## bare m-HfO₂(1̄11) surface, surface O atom (bonded to 2 Hf, and to S of the adsorbate; 0.2 Å above the adsorbate-free surface's top heavy atom) beside reacted SOCl2 (split into ClOS (on Hf and O) and Cl (on Hf)), coverage 0.76 × 10¹⁴ cm⁻²
HSE06 ΔSCF on r²SCAN+rVV10 geometries results
remark: its lab check passed, but had no case like this; other products may be lower
O 1s BE (vs. E_vac of the adsorbate-free surface, one-point calibration to experiment): 538.07 eV
O 1s binding energy shift relative to the substrate peak: 2.58 eV

## α-cristobalite SiO2(101) with 4.9 single silanols per nm², O atom (in a molecule with no bond to the surface; bonded to B and C; accepting an H bond from O; one of 3 alike) of intact adsorbed B(OMe)3, coverage 0.61 per nm²
HSE06 ΔSCF on r²SCAN+rVV10 geometries results
remark: its lab check passed, but had no case like this
O 1s BE (vs. E_vac of the adsorbate-free surface, one-point calibration to experiment): 539.04 eV
O 1s binding energy shift relative to the substrate peak: 1.09 eV

## bare alpha-Al₂O₃ (0001), O atom (bonded to C and Ti) of intact adsorbed Ti(OMe)4, coverage 0.73 × 10¹⁴ cm⁻²
r²SCAN ΔSCF on r²SCAN+rVV10 geometries results
remark: its lab check passed, but had no case like this
O 1s BE (vs. E_vac of the adsorbate-free surface, one-point calibration to experiment): 536.40 eV
O 1s binding energy shift relative to the substrate peak: 1.06 eV
O 1s initial-state shift vs. the substrate line: 1.41 eV
O 1s XPS shift due to final-state effects, measured from the substrate's own peak: -0.35 eV

## hydroxylated (0001) surface of wurtzite ZnO with 5.6 bridging OH groups per nm², surface O atom (bonded to 2 Zn, and to Sn of the adsorbate; 0.2 Å above the adsorbate-free surface's top heavy atom) beside the adsorbed product of the step O-Sn(OMe)3* + H2O → O-Sn(OH)(OMe)2* + MeOH (earlier: Sn(OMe)4 monomer binds at O-H and loses OMe as MeOH), coverage 0.92 × 10¹⁴ cm⁻²
PBEsol ΔSCF on r²SCAN+rVV10 geometries results
remark: its lab check passed, but had no case like this; the slab has an unscreened polarization field; the slab's own field lowers the top's lines by roughly 0.2 eV against the substrate's; the product may have lower forms
O 1s BE (vs. E_vac of the adsorbate-free surface, one-point calibration to experiment): 532.96 eV
O 1s binding energy shift relative to the substrate peak: -0.57 eV